{"compound": "the gas-phase dissociation Sc(tBu)Cl2 → ScCl2 + tBu", "method": "CCSD(T)//ωB97X-D3(BJ)", "remark": "not checked against measurements", "bond dissociation energy at 0 K [eV]": 3.05}